DFT results

AlGeTe<sub>3</sub> (R-3); r2SCAN; electronic permittivity: 10.76
AlCaGeH (P6<sub>3</sub>mc); HSE06; computed band gap: 0.92 eV
AlZnON (Pna2<sub>1</sub>), temperature: 300; r2SCAN; lattice thermal conductivity along c at 300 K by the Boltzmann equation in r2SCAN: 20.00 W/(m K)
rock salt manganous oxide (Fm-3m); r²SCAN+rVV10; largest atomic moment: 4.16 μB; magnetisation: 0.00 T; lead of parallel spins over the best other order: -123 meV per magnetic atom [measured: ordered moment = 4.7 μB (rock-salt, for Mn)]
Ti<sub>2</sub>S (Pnnm); r2SCAN; mean ε2 of the transitions between bands from 800 to 2500 nm: 40.3; mean absorption of a small sphere in water from 700 to 1350 nm: 4.7 μm² per μm³; mean absorption of a small sphere in water from 400 to 700 nm: 14.4 μm² per μm³
Sn<sub>2</sub>TiO<sub>4</sub> (110) (P4<sub>2</sub>/mbc); r2SCAN; ionization potential: 4.95 eV
lutetium sesquitelluride (Lu<sub>2</sub>Te<sub>3</sub>) (Fddd), (103) surface plane; r2SCAN; surface energy: 0.41 J/m²
Mo<sub>4</sub>O<sub>24</sub>P<sub>5</sub> (Cc); r²SCAN+rVV10 (remark: the magnetic order is undecided); net magnetic moment: 0.03 μB per atom